We ran r²SCAN+rVV10 on Ba2CdO2I2 (space group C2/m) and found that its Vzz(O) is 8.30 ×10²¹ V/m², its quadrupole asymmetry parameter for oxygen is 0.00, its O quadrupolar coupling constant CQ (absolute value) is 5.14 MHz, its highest zero-field quadrupole resonance frequency of the O nuclei is 1.54 MHz, its Vzz(I) is 6.45 ×10²¹ V/m² and its quadrupole asymmetry parameter for iodine is 0.96.

When Mn4NiIrAl2 (space group P-4m2) is calculated with DFT-r2SCAN, the Vzz(Ni) is 1.22 ×10²¹ V/m², the quadrupole asymmetry parameter for nickel is 0.00, the Ni quadrupolar coupling constant CQ (absolute value) is 4.79 MHz, the highest zero-field quadrupole resonance frequency of the Ni nuclei is 2.40 MHz, the Vzz(Al) is 0.87 ×10²¹ V/m² and the quadrupole asymmetry parameter for aluminum is 0.64.

We ran r²SCAN+rVV10 on tetragonal CsPb2Br5 and found that its Vzz(Cs) is 0.128 ×10²¹ V/m², its quadrupole asymmetry parameter for cesium is 0.00, its Cs quadrupolar coupling constant CQ (absolute value) is 0.011 MHz, its highest zero-field quadrupole resonance frequency of the Cs nuclei is 0.002 MHz, its Vzz(Pb) is 14.6 ×10²¹ V/m² and its quadrupole asymmetry parameter for lead is 0.73.

We ran DFT-r2SCAN on Hf2ZrCoCu2Al3 (space group Amm2) and found that its Vzz(Cu) is -4.00 ×10²¹ V/m², its quadrupole asymmetry parameter for copper is 0.22, its Cu quadrupolar coupling constant CQ (absolute value) is 21.3 MHz and its highest zero-field quadrupole resonance frequency of the Cu nuclei is 10.7 MHz.